Calculated properties

Formula  Symmetry  Method  Distance to the next valence band [eV]
FrTaB2O6  Pmn21  DFT-r2SCAN  0.00
Tutton salt Tl2Mg(SeO4)2·6H2O  -  DFT-r2SCAN  0.00
CHN5O2  No. 4  r²SCAN+rVV10  0.00
Cs2SiOSe2  No. 12  r²SCAN+rVV10  0.00
Sr3Ga4O9  No. 2  DFT-r2SCAN  0.04
KYS2  R-3m  r²SCAN+rVV10  0.00
C9H20Cl2O4Ti  No. 2  r²SCAN+rVV10  0.00
BaSbAsO6  P312  DFT-r2SCAN  0.02
LiVCl2F4  I4/mmm  r²SCAN+rVV10  0.10
stannic sulfide (SnS2)  No. 166  r²SCAN+rVV10  0.00
RbLiZn3O4  No. 8  DFT-r2SCAN  0.00
MgPtTeO6  No. 163  DFT-r2SCAN  0.00